First-principles data

WF6 on clean GaP(110), adsorbed without dissociation, 0.80/nm²
functional: r2SCAN+rVV10
shortest interfacial W-P bond, adsorbate W to substrate P: 2.73 Å
largest adsorption-induced change in W-F bond length: 0.113 Å